Simulation summary

When VAsO4 (Pbcn) is calculated with r²SCAN, the mass per unit volume is 4.10 g/cm3, the ΔE vs. competing phases is 143 meV/atom and the atomisation energy per atom is 4.98 eV per atom.

We ran r²SCAN on Sn8Cd3Be4ReP16 (I-4) and found that its mass per unit volume is 4.68 g/cm3, its ΔE vs. competing phases is 106 meV/atom, its atomisation energy per atom is 3.47 eV per atom and its density of states at the Fermi level is 0.23 per eV per atom.